Relaxed structures from a DFT study of these cases:
- solid La(C12H24N3)3 (C12H24N3 has SMILES CC(C)N=C([N-]C(C)C)N1CCCCC1); molecular crystal, hypothetical packing copied from the Ce analogue
- gaseous La(C12H24N3)3 (C12H24N3 has SMILES CC(C)N=C([N-]C(C)C)N1CCCCC1); hypothetical packing copied from the Ce analogue

They can include metastable forms, forms that only their symmetry keeps from distorting, and reference structures, such as a clean host or a free molecule. Many lattices were held, and may come from another functional.

The crystal (La(C12H24N3)3), relaxed in rev-vdW-DF2 with the lattice free:
{"group": "P-1", "cell": {"a": 9.895, "b": 11.947, "c": 17.721, "alpha": 82.22, "beta": 85.56, "gamma": 88.67}, "sites": [["C", "2i", 0.0015, 0.8918, 0.6189], ["C", "2i", 0.0059, 0.3173, 0.393], ["C", "2i", 0.0546, 0.6885, 0.0919], ["C", "2i", 0.0577, 0.1983, 0.422], ["C", "2i", 0.0716, 0.1885, 0.6367], ["C", "2i", 0.0961, 0.5635, 0.1], ["C", "2i", 0.1064, 0.292, 0.6736], ["C", "2i", 0.1223, 0.1895, 0.135], ["C", "2i", 0.1413, 0.0138, 0.8711], ["C", "2i", 0.1617, 0.387, 0.6131], ["C", "2i", 0.1632, 0.7616, 0.0438], ["C", "2i", 0.1665, 0.3123, 0.1152], ["C", "2i", 0.1916, 0.1526, 0.585], ["C", "2i", 0.1951, 0.0863, 0.9269], ["C", "2i", 0.2105, 0.7015, 0.7656], ["C", "2i", 0.2371, 0.9228, 0.2416], ["C", "2i", 0.2437, 0.0077, 0.8026], ["C", "2i", 0.2571, 0.4545, 0.1852], ["C", "2i", 0.282, 0.3208, 0.0515], ["C", "2i", 0.2832, 0.3441, 0.5655], ["C", "2i", 0.2869, 0.2346, 0.4552], ["C", "2i", 0.2897, 0.5688, 0.3493], ["C", "2i", 0.3019, 0.7403, 0.0765], ["C", "2i", 0.3098, 0.7411, 0.8182], ["C", "2i", 0.3363, 0.0459, 0.9492], ["C", "2i", 0.3364, 0.6141, 0.0884], ["C", "2i", 0.3563, 0.5735, 0.2677], ["C", "2i", 0.3649, 0.6389, 0.8694], ["C", "2i", 0.374, 0.9317, 0.3547], ["C", "2i", 0.3748, 0.9514, 0.2672], ["C", "2i", 0.3861, 0.8433, 0.5526], ["C", "2i", 0.3897, 0.6326, 0.5503], ["C", "2i", 0.4322, 0.0455, 0.8772], ["C", "2i", 0.463, 0.9029, 0.7861], ["C", "2i", 0.472, 0.7408, 0.533], ["C", "2i", 0.4937, 0.3961, 0.7342], ["H", "2i", 0.0165, 0.3215, 0.7067], ["H", "2i", 0.017, 0.7911, 0.3975], ["H", "2i", 0.0213, 0.5125, 0.1384], ["H", "2i", 0.0237, 0.1801, 0.4834], ["H", "2i", 0.0291, 0.1236, 0.3193], ["H", "2i", 0.0358, 0.3398, 0.3315], ["H", "2i", 0.0374, 0.024, 0.4033], ["H", "2i", 0.0385, 0.7151, 0.1494], ["H", "2i", 0.0391, 0.1814, 0.1804], ["H", "2i", 0.0425, 0.1171, 0.6807], ["H", "2i", 0.0429, 0.3012, 0.9347], ["H", "2i", 0.0437, 0.048, 0.8511], ["H", "2i", 0.0491, 0.3801, 0.4243], ["H", "2i", 0.0785, 0.3613, 0.0925], ["H", "2i", 0.0818, 0.4178, 0.5747], ["H", "2i", 0.0868, 0.1576, 0.0846], ["H", "2i", 0.0981, 0.5345, 0.0426], ["H", "2i", 0.1055, 0.6766, 0.5991], ["H", "2i", 0.113, 0.892, 0.6117], ["H", "2i", 0.1224, 0.9276, 0.9006], ["H", "2i", 0.1231, 0.6581, 0.7985], ["H", "2i", 0.1237, 0.0859, 0.9779], ["H", "2i", 0.1345, 0.8519, 0.0406], ["H", "2i", 0.1573, 0.978, 0.2641], ["H", "2i", 0.1645, 0.0847, 0.5531], ["H", "2i", 0.1694, 0.7408, 0.9846], ["H", "2i", 0.1717, 0.7727, 0.7269], ["H", "2i", 0.1804, 0.5519, 0.3504], ["H", "2i", 0.1845, 0.2682, 0.7147], ["H", "2i", 0.1925, 0.4593, 0.6402], ["H", "2i", 0.202, 0.175, 0.8992], ["H", "2i", 0.2081, 0.1358, 0.1549], ["H", "2i", 0.2102, 0.8344, 0.2628], ["H", "2i", 0.2117, 0.9485, 0.7651], ["H", "2i", 0.2369, 0.9353, 0.1788], ["H", "2i", 0.2481, 0.293, 0.9993], ["H", "2i", 0.2503, 0.0927, 0.7678], ["H", "2i", 0.2549, 0.7966, 0.8558], ["H", "2i", 0.2619, 0.6418, 0.73], ["H", "2i", 0.274, 0.1182, 0.6216], ["H", "2i", 0.2814, 0.5882, 0.9009], ["H", "2i", 0.2932, 0.8521, 0.5214], ["H", "2i", 0.2993, 0.6373, 0.5172], ["H", "2i", 0.3011, 0.9894, 0.3808], ["H", "2i", 0.3011, 0.7737, 0.1317], ["H", "2i", 0.3018, 0.6493, 0.3721], ["H", "2i", 0.3038, 0.641, 0.2314], ["H", "2i", 0.3195, 0.4076, 0.0367], ["H", "2i", 0.32, 0.4098, 0.5195], ["H", "2i", 0.3314, 0.9598, 0.9809], ["H", "2i", 0.3363, 0.5003, 0.3875], ["H", "2i", 0.3459, 0.8439, 0.3773], ["H", "2i", 0.3552, 0.5848, 0.0315], ["H", "2i", 0.3556, 0.618, 0.6116], ["H", "2i", 0.357, 0.834, 0.6145], ["H", "2i", 0.3672, 0.3221, 0.6034], ["H", "2i", 0.3676, 0.2657, 0.0704], ["H", "2i", 0.3768, 0.1017, 0.9867], ["H", "2i", 0.3823, 0.7848, 0.0379], ["H", "2i", 0.4268, 0.584, 0.8345], ["H", "2i", 0.4295, 0.6662, 0.9112], ["H", "2i", 0.4299, 0.5971, 0.1179], ["H", "2i", 0.4393, 0.4605, 0.697], ["H", "2i", 0.4432, 0.1345, 0.8492], ["H", "2i", 0.4435, 0.3911, 0.7923], ["H", "2i", 0.4442, 0.9218, 0.5372], ["H", "2i", 0.4516, 0.559, 0.5371], ["H", "2i", 0.4517, 0.8928, 0.2453], ["H", "2i", 0.4661, 0.9866, 0.1093], ["H", "2i", 0.4753, 0.9469, 0.373], ["H", "2i", 0.4826, 0.3137, 0.7138], ["H", "2i", 0.498, 0.2447, 0.529], ["La", "2i", 0.3522, 0.2553, 0.2886], ["N", "2i", 0.2052, 0.1919, 0.4094], ["N", "2i", 0.2064, 0.3509, 0.1852], ["N", "2i", 0.2271, 0.5479, 0.1319], ["N", "2i", 0.2437, 0.2473, 0.5309], ["N", "2i", 0.3399, 0.4649, 0.2405], ["N", "2i", 0.378, 0.9738, 0.8267], ["N", "2i", 0.4087, 0.269, 0.4229], ["N", "2i", 0.409, 0.0691, 0.2391], ["N", "2i", 0.4217, 0.8015, 0.7729]]}

A free molecule (36 C, 72 H, 1 La and 9 N atoms), relaxed in rev-vdW-DF2:
118
pbc="F F F"
H 1.947 -3.68 -0.666
H 1.762 -4.938 -1.915
H 0.617 -4.859 -0.545
H 0.497 -1.856 -3.667
H 1.743 -3.133 -3.706
H 1.848 -1.816 -2.499
H -3.498 -1.44 1.252
H -4.744 -0.182 1.015
H -3.024 0.28 1.202
H -3.285 1.568 -1.065
H -4.962 0.984 -1.228
H -3.771 0.675 -2.526
H 0.731 -3.143 1.38
H 1.037 -3.951 2.939
H 2.136 -2.66 2.377
H -1.886 -1.656 3.656
H -1.325 -3.348 3.748
H -1.623 -2.59 2.158
H 1.444 3.107 1.982
H 0.463 4.555 1.613
H 0.631 3.247 0.399
H -1.984 3.134 0.336
H -2.073 4.392 1.596
H -2.881 2.817 1.84
H 3.403 1.876 1.144
H 2.868 0.31 1.821
H 4.608 0.726 1.792
H 5.145 -1.411 0.473
H 3.423 -1.875 0.484
H 4.293 -1.744 -1.064
H 0.339 0.408 -4.123
H -0.844 1.623 -4.682
H -1.168 0.668 -3.203
H -1.477 2.941 -1.959
H -1.075 3.828 -3.452
H -0.151 4.129 -1.953
H -1.922 -4.593 -0.822
H -2.072 -5.008 -2.553
H -2.936 -3.079 -4.075
H -3.402 -1.565 -3.265
H 1.338 0.075 4.762
H -0.03 -0.578 5.714
H -2.385 0.305 4.999
H -2.421 1.489 3.672
H 3.985 1.689 -4.103
H 4.264 0.463 -2.843
H 2.235 3.903 -1.667
H 2.768 3.871 -3.371
H -3.906 -6.081 -1.323
H -4.408 -4.523 -0.621
H -5.375 -3.005 -3.996
H -5.375 -2.672 -2.25
H 1.007 2.312 5.761
H 1.152 1.101 7.057
H -2.8 2.504 5.973
H -1.395 3.21 5.145
H 6.342 1.804 -3.465
H 5.936 1.933 -1.739
H 4.603 4.064 -0.918
H 4.26 5.35 -2.101
H -5.85 -5.08 -2.603
H -4.404 -5.253 -3.613
H -0.767 2.695 7.493
H -1.322 1.022 7.306
H 5.284 4 -3.921
H 6.458 4.196 -2.608
H -0.377 -3.923 -2.661
H -4.164 -1.378 -1.112
H 0.59 -1.843 4.149
H -0.724 2.957 3.135
H 4.576 0.714 -0.697
H 1.132 2.666 -3.558
N -2.604 -3.02 -1.999
N -0.522 0.75 4.125
N 3.184 2.132 -2.209
N -0.426 -2.419 -1.161
N -2.107 -0.879 -1.044
N 0.346 -0.677 2.373
N -0.598 1.316 1.804
N 2.503 0.267 -0.867
N 0.878 1.609 -1.735
C 1.209 -4.255 -1.25
C 1.152 -2.481 -3.041
C -3.707 -0.471 0.771
C -3.908 0.737 -1.434
C 1.084 -2.984 2.413
C -1.24 -2.409 3.177
C 0.532 3.462 1.477
C -1.986 3.307 1.424
C 3.66 0.808 1.234
C 4.189 -1.299 -0.063
C -0.38 1.171 -3.789
C -0.647 3.353 -2.555
C -2.546 -4.445 -1.716
C -3.411 -2.659 -3.158
C 0.362 0.329 5.199
C -1.849 1.177 4.556
C 4.239 1.546 -3.027
C 3.046 3.575 -2.334
C -3.961 -4.996 -1.514
C -4.837 -3.205 -3.054
C 0.506 1.449 6.234
C -1.782 2.286 5.609
C 5.597 2.201 -2.756
C 4.369 4.259 -1.98
C -4.823 -4.706 -2.746
C -0.866 1.873 6.765
C 5.496 3.726 -2.87
C 0.315 -3.311 -2.055
C -3.504 -0.571 -0.748
C 0.219 -1.935 3.111
C -0.704 2.752 2.049
C 3.779 0.172 -0.16
C 0.327 2.235 -2.935
C -1.709 -2.106 -1.413
C -0.261 0.455 2.777
C 2.186 1.335 -1.619
La 0.135 -0.18 -0.103

A free molecule (36 C, 72 H, 1 La and 9 N atoms), relaxed in rev-vdW-DF2:
118
pbc="F F F"
H -1.175 -2.304 2.959
H -0.44 -2.928 4.459
H -0.112 -3.731 2.895
H 0.526 -0.614 4.936
H -0.124 0.058 3.409
H 1.627 0.146 3.752
H 2.334 -2.932 -1.749
H 3.486 -2.24 -2.925
H 1.966 -1.375 -2.543
H 3.435 0.701 -1.925
H 4.912 -0.234 -2.273
H 4.695 0.542 -0.677
H -2.561 -2.862 0.948
H -3.204 -4.29 0.097
H -3.837 -2.66 -0.278
H -0.841 -4.936 -0.598
H -0.137 -3.492 0.191
H 0.151 -3.793 -1.545
H -2.268 1.965 -2.579
H -1.284 3.057 -3.594
H -0.706 2.58 -1.967
H 1.492 1.734 -3.114
H 0.835 2.176 -4.712
H 1.385 0.504 -4.398
H -3.415 1.898 -0.486
H -3.308 0.129 -0.257
H -4.744 1.025 0.328
H -4.418 0.172 2.717
H -3.014 -0.787 2.179
H -2.834 0.365 3.526
H 2.059 2.199 2.629
H 3.388 3.11 1.859
H 2.839 1.559 1.155
H 2.457 2.822 -1.097
H 2.977 4.345 -0.331
H 1.384 4.242 -1.135
H 4.739 -0.654 1.506
H 5.444 -2.225 1.032
H 3.882 -4.285 1.396
H 2.311 -3.969 2.173
H -3.824 -1.615 -2.542
H -3.481 -3.027 -3.581
H -1.243 -2.89 -4.916
H -0.311 -1.381 -4.764
H -0.875 4.282 3.691
H -1.831 2.788 3.539
H -0.813 4.699 -0.017
H -0.284 5.527 1.476
H 6.481 -1.496 3.133
H 4.888 -1.305 3.907
H 4.042 -5.028 3.717
H 3.434 -3.474 4.328
H -4.229 -0.216 -4.563
H -5.242 -1.68 -4.633
H -1.589 -1.598 -6.959
H -2.037 -0.143 -6.044
H -3.173 4.807 4.334
H -3.824 4.093 2.843
H -3.189 5.212 0.533
H -2.228 6.712 0.56
H 5.904 -3.511 4.555
H 6.089 -3.934 2.844
H -4.106 -1.243 -6.854
H -3.605 -2.787 -6.141
H -2.035 6.587 3.035
H -3.748 6.557 2.581
H 1.826 -2.302 3.625
H 4.248 -1.933 -0.568
H -2.234 -3.46 -2.048
H -1.123 0.677 -4.336
H -3.3 2.263 1.946
H 1.162 4.119 1.369
N 3.455 -2.264 1.799
N -2.024 -1.471 -3.574
N -1.291 3.664 1.723
N 1.146 -1.631 1.732
N 2.504 -0.892 0.057
N -1.5 -1.643 -1.226
N -0.434 -0.058 -2.47
N -1.498 1.303 1.368
N 0.338 2.354 0.52
C -0.264 -2.756 3.385
C 0.727 -0.482 3.859
C 2.776 -1.993 -2.117
C 4.177 0.011 -1.49
C -2.93 -3.23 -0.024
C -0.595 -3.87 -0.739
C -1.238 2.228 -2.868
C 0.876 1.375 -3.956
C -3.649 1.072 0.204
C -3.328 0.202 2.555
C 2.505 2.481 1.662
C 2.11 3.692 -0.516
C 4.802 -1.715 1.786
C 3.369 -3.67 2.173
C -3.406 -1.917 -3.513
C -1.333 -1.783 -4.819
C -1.698 3.795 3.117
C -1.103 4.923 1.02
C 5.452 -1.894 3.162
C 4.033 -3.942 3.526
C -4.202 -1.315 -4.675
C -2.086 -1.246 -6.04
C -2.964 4.643 3.263
C -2.391 5.75 1.075
C 5.455 -3.373 3.558
C -3.553 -1.689 -6.011
C -2.81 5.98 2.53
C 0.938 -1.835 3.163
C 3.48 -1.249 -0.971
C -1.85 -3.056 -1.094
C -0.526 1.005 -3.468
C -2.948 1.294 1.554
C 1.476 3.227 0.797
C 2.373 -1.606 1.186
C -1.316 -1.07 -2.426
C -0.808 2.445 1.214
La 0.097 -0.11 0.003
